First-principles data

ZrTiSe$_{4}$ (I-4m2, no. 119) by PW91 => density of states within about 0.2 eV of the Fermi level 0.193 states/eV per atom
palladium silicide (Pd$_{2}$Si) (P6$_{3}$/mmc, no. 194) by revPBE => density of states within about 0.2 eV of the Fermi level 0.451 states/eV per atom
AgCu2In (F-43m), at 8 GPa by PBEsol => density of states within about 0.2 eV of the Fermi level 0.256 states/eV per atom, mean Fermi velocity 13.09 10⁵ m/s
In2GaTe2Se (Immm), at 3 GPa by r2SCAN+D4 => density of states within about 0.2 eV of the Fermi level 0.327 states/eV per atom
InAu$_{3}$O$_{2}$ (R-3m, no. 166) by PBE => density of states within about 0.2 eV of the Fermi level 0.017 states/eV per atom
Pt$_{7}$Li (Fm-3m, no. 225), lattice fixed to that of Pt$_{7}$Cu by PBE => density of states within about 0.2 eV of the Fermi level 1.167 states/eV per atom
tetragonal perovskite SRO (I4/mcm, no. 140), biaxially strained by -2.4% in the (001) plane by PBE (remark: doubtful) => density of states within about 0.2 eV of the Fermi level 0.470 states/eV per atom, spin polarisation near the Fermi level -21.84 %, energy relative to the unstrained cell 13.91 meV/atom
SrZrCo4As4 (C2/m), spins alternating (110) planes by PBEsol => density of states within about 0.2 eV of the Fermi level 1.167 states/eV per atom, largest spin moment on one atom 0.003 μB, energy relative to the ferromagnetic start 50.35 meV per Co atom
CoAu (R-3m, no. 166) by AM05 => density of states within about 0.2 eV of the Fermi level 1.277 states/eV per atom, mean Fermi velocity 3.068 10⁵ m/s, spin polarisation near the Fermi level -77.73 %, largest spin moment on one atom 1.738 μB
CoAg (P2/m) by PBE => density of states within about 0.2 eV of the Fermi level 1.035 states/eV per atom, spin polarisation near the Fermi level -71.05 %, largest spin moment on one atom 1.780 μB
ScBN2 (Pmm2), on the lattice of GaBN2 by r2SCAN => density of states within about 0.2 eV of the Fermi level 0.110 states/eV per atom
HfVO$_{4}$ (R-3m, no. 166) by r2SCAN => density of states within about 0.2 eV of the Fermi level 0.476 states/eV per atom, spin polarisation near the Fermi level 100 %, largest spin moment on one atom 1.143 μB
TiRu (Pm-3m, no. 221), lattice fixed to that of HfRu by PBE => density of states within about 0.2 eV of the Fermi level 0.281 states/eV per atom, mean Fermi velocity 5.846 10⁵ m/s, Drude plasma energy (mean over directions) 3.820 eV, resistivity times mean free path, ρλ (mean over directions) 20.23 10⁻¹⁶ Ω m²
Co$_{4}$HfZrSi$_{4}$ (P4/mmm, no. 123) by r2SCAN => density of states within about 0.2 eV of the Fermi level 0.447 states/eV per atom
nickel monoxide (NiO), atomically thin sheet by MS2 => density of states within about 0.2 eV of the Fermi level 0.560 states/eV per atom, spin polarisation near the Fermi level -46.11 %, largest spin moment on one atom 1.041 μB
WMo2 (P-3m1), -0.5% biaxial strain in the (0001) plane by LDA => density of states within about 0.2 eV of the Fermi level 0.568 states/eV per atom, mean Fermi velocity 7.679 10⁵ m/s, energy relative to the unstrained cell 1.059 meV/atom, mean in-plane stress, positive in tension -2.300 GPa
NiCuAl (I4mm, no. 107), biaxially strained by +1% in the (100) plane by RPBE => density of states within about 0.2 eV of the Fermi level 0.449 states/eV per atom, mean Fermi velocity 6.385 10⁵ m/s
silicon carbide (SiC) (Pmma, no. 51) by PBE => density of states within about 0.2 eV of the Fermi level 0.215 states/eV per atom, mean Fermi velocity 7.716 10⁵ m/s
Hf$_{3}$Co$_{3}$GeSi$_{2}$ (P-6, no. 174), lattice fixed to that of Ti$_{3}$Co$_{3}$GeSi$_{2}$ by PBE => density of states within about 0.2 eV of the Fermi level 0.578 states/eV per atom
HfWN$_{2}$ (P-6m2, no. 187), biaxially strained by +1% in the (10-10) plane by PBE => density of states within about 0.2 eV of the Fermi level 0.157 states/eV per atom, mean Fermi velocity 2.881 10⁵ m/s
AuCuSnBi (P2/m), +1.6% uniaxial strain along [010], other dimensions held by PBE => density of states within about 0.2 eV of the Fermi level 0.408 states/eV per atom, energy relative to the unstrained cell 1.333 meV/atom
WMoN$_{2}$ (P3m1, no. 156), biaxially strained by -0.75% in the (11-20) plane by AM05 => density of states within about 0.2 eV of the Fermi level 0.637 states/eV per atom, energy relative to the unstrained cell 2.062 meV/atom, mean in-plane stress, positive in tension -3.741 GPa
TiNiAl$_{2}$ (I4/mmm, no. 139), [001] axis strained uniaxially by +3% by PBE => density of states within about 0.2 eV of the Fermi level 0.974 states/eV per atom, mean Fermi velocity 2.274 10⁵ m/s, spin polarisation near the Fermi level 13.18 %, largest spin moment on one atom 0.726 μB, energy relative to the unstrained cell 0.036 meV/atom, uniaxial stress, positive in tension 0.246 GPa
TiSeTe, atomically thin sheet by PW91 => density of states within about 0.2 eV of the Fermi level 0.432 states/eV per atom